r2SCAN gives a Hf3SiO8(110) slab (P-43m, no. 215) a surface energy of 2.05 J/m2. r2SCAN predicts that a PrPd2Si2(103) slab (I4/mmm, no. 139) has a surface energy of 1.27 J/m2. r2SCAN predicts that a ZrRhGa(11-21) slab (P-62m, no. 189) has a surface energy of 1.68 J/m2. r2SCAN gives a Fe8Co2Ga(201) slab (C2/m, no. 12) a surface energy of 2.37 J/m2.